First-principles data

Formula & Symmetry & System & expt. & Functional & Remark & Result \\
\hline
ZrRh₃Ge₂ & P6₃/mmc & (101̄0) slab, slab thickness = 11.0 Å & - & HSE06 hybrid DFT & - & workfunction 4.58 eV \\
Ca₄AuAgN₂ & Pm & neutral vacant Ag site (Va_{Ag}), 32 atoms per supercell & - & sX-LDA & doubtful & total spin magnetic moment of the cell 0.500 μB; largest local magnetic moment (spin contribution) 0.016 μB \\
HgSe & Pmn2₁ & (110) slab, slab thickness = 7.8 Å & HgSe (F-43m): ionisation energy = 5.8 eV (photoelectric threshold) & sX-LDA & - & VBM depth below vacuum 6.11 eV \\
RbAg2AuSe2 & C2/m & - & - & DD-RSH-CAM & - & calculated band gap 3.45 eV \\